First-principles data

According to r2SCAN+rVV10, CH$_3$O$_3$PPb (space group R-3) has a Bader partial charge averaged over Pb sites of 1.49 e, a Bader partial charge averaged over H sites of 0.04 e, a Bader partial charge averaged over C sites of -0.71 e, a Bader partial charge averaged over P sites of 3.68 e and a Bader partial charge averaged over O sites of -1.52 e.
According to r²SCAN, the titanium vanadium tin nitride Ti$_3$VSn$_2$N$_2$ (space group P3m1) has a Bader partial charge averaged over Ti sites of 1.44 e, a Bader partial charge averaged over V sites of 1.17 e, a Bader partial charge averaged over Sn sites of -0.84 e and a Bader partial charge averaged over N sites of -1.90 e.